DFT results

When Si on N's site with added H near the interface of Si3N4 on the polar faces of GaN (in the GaN, 3.9 Å away from interface 1 with Si3N4, gallium face (0001)) is calculated with r2SCAN (remark: one site in one model; includes a wider rearrangement of the stack; its depth differs with its charge; not checked against measurements), the binding energy (positive if bound) relative to interstitial H 4.9 Å into the GaN (Fermi level at the VBM of GaN) is -0.79 eV, the binding energy (positive if bound) relative to interstitial H 4.9 Å into the GaN (Fermi level at mid-gap of GaN) is -0.35 eV and the binding energy (positive if bound) relative to interstitial H 4.9 Å into the GaN (Fermi level at the CBM of GaN) is 0.59 eV.